Bi₂Cd₂LiNa₃O (Immm, No. 71)
functional: r2SCAN+rVV10
D_calc: 6.15 g/cm³
formation energy ΔEcp relative to the most competing phases: 96 meV/atom
E_coh: 2.43 eV atom⁻¹
electronic density of states at the Fermi level N(EF): 0.00 per eV per atom

Ru₃P₄ (P-1, No. 2)
functional: r2SCAN+rVV10
D_calc: 7.27 g/cm³
formation energy ΔEcp relative to the most competing phases: 62 meV/atom
E_coh: 5.50 eV atom⁻¹
electronic density of states at the Fermi level N(EF): 0.15 per eV per atom

Pt₂Fe₃NaO₉ (R-3c, No. 167)
functional: r2SCAN+U
D_calc: 7.24 g/cm³
formation energy ΔEcp relative to the most competing phases: 42 meV/atom

BaY2TiO6 (Cmc21)
functional: r2SCAN
D_calc: 4.88 g/cm³
formation energy ΔEcp relative to the most competing phases: 112 meV/atom
E_coh: 6.73 eV atom⁻¹